First-principles data

Q: What does rMS-RPBEl give for a substitutional Ba impurity at the Rb site in NiRb2F5 [P4/mmm] (1 in 8)?
A: The net magnetic moment of the simulation cell (spin only) is 5 μ_B and the maximum spin magnetic moment on a single atom is 1.117 μ_B.